Simulation summary

At the a constant relaxation time in r²SCAN with spin-orbit coupling level, CsKAg4Te2Se (space group C2/m) (temperature: 300, doping: 20) shows a Seebeck coefficient with 10²⁰ electrons per cm³ at 300 K from the bands alone of -65 μV/K and a Seebeck coefficient with 10²⁰ holes per cm³ at 300 K from the bands alone of 91 μV/K. According to a constant relaxation time in r²SCAN with spin-orbit coupling, Na2Hg2Te3 (space group R-3m) (temperature: 300, doping: 20) has a Seebeck coefficient with 10²⁰ electrons per cm³ at 300 K from the bands alone of -24 μV/K and a Seebeck coefficient with 10²⁰ holes per cm³ at 300 K from the bands alone of 172 μV/K.